crystal, symmetry, functional, remark, result
SrSc₄Ni₅, P4/mmm, MACE-MPA-0 (machine-learned potential), -, Voigt–Reuss–Hill shear modulus 33.37 GPa; aggregate Young's modulus Y (VRH) 87.44 GPa; elastic stiffness constant C11 134.9 GPa; elastic stiffness constant C12 46.32 GPa; elastic stiffness constant C13 47.06 GPa; elastic stiffness constant C33 140.2 GPa
GaB₃N₄, P4̄3m, MACE-MPA-0+D3(BJ) (machine-learned potential), -, Voigt–Reuss–Hill shear modulus 201.9 GPa; aggregate Young's modulus Y (VRH) 497.5 GPa; highest phonon frequency at q = 0 for the cell used in the calculation 1036 cm⁻¹; mixing energy relative to GaN and BN in the F4̄3m structure 319.3 meV atom⁻¹; ν (Hill average) 0.232; empirical Vickers hardness estimate 30.49 GPa
FrRbK₂Br₃Cl, Pm, r²SCAN, -, Voigt–Reuss–Hill shear modulus 7.24 GPa; aggregate Young's modulus Y (VRH) 18.65 GPa; mixing energy relative to FrRbK₂Cl₄ and FrRbK₂Br₄ in the P2/m structure 1.394 meV atom⁻¹; ν (Hill average) 0.289; polycrystalline P-wave velocity 2.657 km s⁻¹; transverse acoustic velocity vT in polycrystalline form 1.448 km s⁻¹
InSbSe, Cm, PET-OMat-S+D3(BJ) (machine-learned potential), -, Voigt–Reuss–Hill shear modulus 10.67 GPa; aggregate Young's modulus Y (VRH) 27.23 GPa; ν (Hill average) 0.276
MgHg2STe2, P1, PET-OMat-S+D3(BJ) (machine-learned potential), -, Voigt–Reuss–Hill shear modulus 12.50 GPa; aggregate Young's modulus Y (VRH) 34.16 GPa; ν (Hill average) 0.366; polycrystalline P-wave velocity 3.043 km s⁻¹; transverse acoustic velocity vT in polycrystalline form 1.398 km s⁻¹; ΘD (elastic) 149.6 K
Ta₆InSn, Pm3̄, SevenNet-0 (machine-learned potential), doubtful: the cell is unstable against strain in DFT, Voigt–Reuss–Hill shear modulus 41.89 GPa; aggregate Young's modulus Y (VRH) 117.1 GPa; ν (Hill average) 0.398; polycrystalline P-wave velocity 4.136 km s⁻¹; transverse acoustic velocity vT in polycrystalline form 1.706 km s⁻¹; ΘD (elastic) 215.3 K
Cu2B2S2TeSe, C2, PET-OMat-S (machine-learned potential), -, Voigt–Reuss–Hill shear modulus 44.86 GPa; aggregate Young's modulus Y (VRH) 115.3 GPa; highest phonon frequency at q = 0 for the cell used in the calculation 607.2 cm⁻¹; mixing energy relative to CuBSSe and CuBSTe in the I212121 structure 7.798 meV atom⁻¹; ν (Hill average) 0.286; polycrystalline P-wave velocity 5.352 km s⁻¹
Nb₅Ir₄Rh, P4/mmm, PET-MAD-S 1.6 (machine-learned potential), -, Voigt–Reuss–Hill shear modulus 74.06 GPa; aggregate Young's modulus Y (VRH) 200.5 GPa; elastic stiffness constant C11 338.6 GPa; elastic stiffness constant C12 189.0 GPa; elastic stiffness constant C13 147.0 GPa; elastic stiffness constant C33 415.4 GPa
FeCoPt₂, Cm, EAM (force field), -, Voigt–Reuss–Hill shear modulus 57.37 GPa; aggregate Young's modulus Y (VRH) 158.5 GPa; ν (Hill average) 0.381; polycrystalline P-wave velocity 4.269 km s⁻¹; transverse acoustic velocity vT in polycrystalline form 1.870 km s⁻¹; ΘD (elastic) 268.9 K
Ta₇W, P4̄m2, EAM (force field), -, Voigt–Reuss–Hill shear modulus 63.52 GPa; aggregate Young's modulus Y (VRH) 170.8 GPa; highest phonon frequency at q = 0 for the cell used in the calculation 221.9 cm⁻¹; enthalpy of mixing ΔH_mix with respect to pure Pm3̄n tungsten and Pm3̄n tantalum -8.134 meV atom⁻¹; ν (Hill average) 0.345; polycrystalline P-wave velocity 4.016 km s⁻¹
La₂PdNiSb₂, P6̄m2, PET-OMat-S (machine-learned potential), -, Voigt–Reuss–Hill shear modulus 29.07 GPa; aggregate Young's modulus Y (VRH) 77.51 GPa; elastic stiffness constant C11 136.8 GPa; elastic stiffness constant C12 85.39 GPa; elastic stiffness constant C13 54.28 GPa; elastic stiffness constant C33 81.08 GPa
Y₅BiSc₂O₁₂, P1, SevenNet-0 (machine-learned potential), -, Voigt–Reuss–Hill shear modulus 53.11 GPa; aggregate Young's modulus Y (VRH) 141.3 GPa; highest phonon frequency at q = 0 for the cell used in the calculation 584.2 cm⁻¹; mixing energy relative to Y₃ScO₆ and Bi₃ScO₆ in the R3̄ structure 2.213 meV atom⁻¹; ν (Hill average) 0.331; polycrystalline P-wave velocity 6.315 km s⁻¹
Pt₄Ni₅, C2/m, EAM (force field), -, Voigt–Reuss–Hill shear modulus 55.27 GPa; aggregate Young's modulus Y (VRH) 152.4 GPa; ν (Hill average) 0.378; polycrystalline P-wave velocity 4.195 km s⁻¹; transverse acoustic velocity vT in polycrystalline form 1.856 km s⁻¹; ΘD (elastic) 269.8 K
Hg2MgZn3SSe5, Cm, PET-OMAD-S (machine-learned potential), -, Voigt–Reuss–Hill shear modulus 19.67 GPa; aggregate Young's modulus Y (VRH) 52.85 GPa; highest phonon frequency at q = 0 for the cell used in the calculation 342.0 cm⁻¹; mixing energy relative to Hg₂Zn₄SSe₅ and Hg₂Mg₄SSe₅ in the Cm structure 1.092 meV atom⁻¹; ν (Hill average) 0.344; polycrystalline P-wave velocity 3.725 km s⁻¹
FeCo₅Ga₄, P4/mmm, PET-OMat-S (machine-learned potential), -, Voigt–Reuss–Hill shear modulus 67.70 GPa; aggregate Young's modulus Y (VRH) 179.6 GPa; elastic stiffness constant C11 220.7 GPa; elastic stiffness constant C12 149.8 GPa; elastic stiffness constant C13 149.1 GPa; elastic stiffness constant C33 215.3 GPa
BSi₂P, I4̄2d, LDA, -, Voigt–Reuss–Hill shear modulus 97.34 GPa; aggregate Young's modulus Y (VRH) 231.4 GPa; elastic stiffness constant C11 222.3 GPa; elastic stiffness constant C12 75.47 GPa; elastic stiffness constant C13 74.89 GPa; elastic stiffness constant C33 220.2 GPa
Zr4Ru, I4/m, PET-OMAD-S (machine-learned potential), -, Voigt–Reuss–Hill shear modulus 40.12 GPa; aggregate Young's modulus Y (VRH) 106.5 GPa; elastic stiffness constant C11 150.6 GPa; elastic stiffness constant C12 75.81 GPa; elastic stiffness constant C13 72.41 GPa; elastic stiffness constant C33 188.8 GPa
ScAuGa, P6̄2m, PET-OMat-S (machine-learned potential), -, Voigt–Reuss–Hill shear modulus 45.01 GPa; aggregate Young's modulus Y (VRH) 117.4 GPa; elastic stiffness constant C11 171.6 GPa; elastic stiffness constant C12 62.33 GPa; elastic stiffness constant C13 85.33 GPa; elastic stiffness constant C33 107.3 GPa
Y₄SiPTe₂, P2/m, PET-OMat-S (machine-learned potential), -, Voigt–Reuss–Hill shear modulus 40.83 GPa; aggregate Young's modulus Y (VRH) 101.4 GPa; highest phonon frequency at q = 0 for the cell used in the calculation 303.9 cm⁻¹; ν (Hill average) 0.241; polycrystalline P-wave velocity 4.791 km s⁻¹; transverse acoustic velocity vT in polycrystalline form 2.797 km s⁻¹
Ti2PdCu2, P4/nmm, PET-MAD-S 1.6 (machine-learned potential), -, Voigt–Reuss–Hill shear modulus 45.38 GPa; aggregate Young's modulus Y (VRH) 122.7 GPa; elastic stiffness constant C11 157.1 GPa; elastic stiffness constant C12 141.4 GPa; elastic stiffness constant C13 108.2 GPa; elastic stiffness constant C33 213.7 GPa
In₇P₆As, R3m, PET-OMAD-S (machine-learned potential), -, Voigt–Reuss–Hill shear modulus 30.49 GPa; aggregate Young's modulus Y (VRH) 78.80 GPa; elastic stiffness constant C11 111.2 GPa; elastic stiffness constant C12 42.69 GPa; elastic stiffness constant C13 35.62 GPa; elastic stiffness constant C33 118.2 GPa
Rb₄SeTe, R3̄m, MACE-MPA-0+D3(BJ) (machine-learned potential), -, Voigt–Reuss–Hill shear modulus 6.88 GPa; aggregate Young's modulus Y (VRH) 17.82 GPa; elastic stiffness constant C11 28.24 GPa; elastic stiffness constant C12 12.29 GPa; elastic stiffness constant C13 9.10 GPa; elastic stiffness constant C33 17.78 GPa
Ti2WMoC4, C2/m, SevenNet-l3i5 (machine-learned potential), -, Voigt–Reuss–Hill shear modulus 138.7 GPa; aggregate Young's modulus Y (VRH) 357.5 GPa; ν (Hill average) 0.289; polycrystalline P-wave velocity 7.397 km s⁻¹; transverse acoustic velocity vT in polycrystalline form 4.032 km s⁻¹; ΘD (elastic) 615.3 K
Mg2TaN3, C2/m, PET-MAD-S 1.6 (machine-learned potential), -, Voigt–Reuss–Hill shear modulus 146.3 GPa; aggregate Young's modulus Y (VRH) 348.7 GPa; ν (Hill average) 0.192; polycrystalline P-wave velocity 7.287 km s⁻¹; transverse acoustic velocity vT in polycrystalline form 4.499 km s⁻¹; ΘD (elastic) 676.9 K
BSiGeP, P-4, PET-OMat-S (machine-learned potential), -, Voigt–Reuss–Hill shear modulus 82.29 GPa; aggregate Young's modulus Y (VRH) 196.5 GPa; elastic stiffness constant C11 192.0 GPa; elastic stiffness constant C12 67.63 GPa; elastic stiffness constant C13 64.03 GPa; elastic stiffness constant C33 188.5 GPa
TiPdP, Pnma, SevenNet-l3i5 (machine-learned potential), -, Voigt–Reuss–Hill shear modulus 27.64 GPa; aggregate Young's modulus Y (VRH) 78.00 GPa; ν (Hill average) 0.411; polycrystalline P-wave velocity 5.108 km s⁻¹; transverse acoustic velocity vT in polycrystalline form 1.985 km s⁻¹; ΘD (elastic) 274.0 K
Ba₃CaS₄, Cmmm, HSE06, -, Voigt–Reuss–Hill shear modulus 27.89 GPa; aggregate Young's modulus Y (VRH) 69.85 GPa; ν (Hill average) 0.252; polycrystalline P-wave velocity 4.612 km s⁻¹; transverse acoustic velocity vT in polycrystalline form 2.655 km s⁻¹; ΘD (elastic) 281.1 K
MnCo₃Ga₂, Cmmm, SevenNet-0 (machine-learned potential), -, Voigt–Reuss–Hill shear modulus 58.86 GPa; aggregate Young's modulus Y (VRH) 159.7 GPa; ν (Hill average) 0.357; polycrystalline P-wave velocity 5.509 km s⁻¹; transverse acoustic velocity vT in polycrystalline form 2.598 km s⁻¹; ΘD (elastic) 382.6 K
Mg₂PbF₆, P3̄1m, SevenNet-0+D3(BJ) (machine-learned potential), -, Voigt–Reuss–Hill shear modulus 27.22 GPa; aggregate Young's modulus Y (VRH) 70.50 GPa; elastic stiffness constant C11 100.4 GPa; elastic stiffness constant C12 41.66 GPa; elastic stiffness constant C13 42.13 GPa; elastic stiffness constant C33 70.70 GPa
CsLiI₂, Immm, PET-OMat-S (machine-learned potential), -, Voigt–Reuss–Hill shear modulus 4.72 GPa; aggregate Young's modulus Y (VRH) 12.30 GPa; ν (Hill average) 0.304; polycrystalline P-wave velocity 2.131 km s⁻¹; transverse acoustic velocity vT in polycrystalline form 1.130 km s⁻¹; ΘD (elastic) 106.3 K
PdPtGe, P63mc, PET-OMAD-S (machine-learned potential), -, Voigt–Reuss–Hill shear modulus 51.56 GPa; aggregate Young's modulus Y (VRH) 140.2 GPa; elastic stiffness constant C11 273.6 GPa; elastic stiffness constant C12 176.9 GPa; elastic stiffness constant C13 130.9 GPa; elastic stiffness constant C33 164.1 GPa
LaZnSi, Cmcm, PET-OMAD-S (machine-learned potential), -, Voigt–Reuss–Hill shear modulus 49.17 GPa; aggregate Young's modulus Y (VRH) 122.0 GPa; ν (Hill average) 0.241; polycrystalline P-wave velocity 4.918 km s⁻¹; transverse acoustic velocity vT in polycrystalline form 2.874 km s⁻¹; ΘD (elastic) 340.7 K